## CH₃N/TiN(100) with mixed N/Ti termination
optB88-vdW//rev-vdW-DF2 results
remark: the same calculation in rev-vdW-DF2 missed its lab check
formation energy relative to CH₄(g), NH₃(g) and H₂(g): 1.13 eV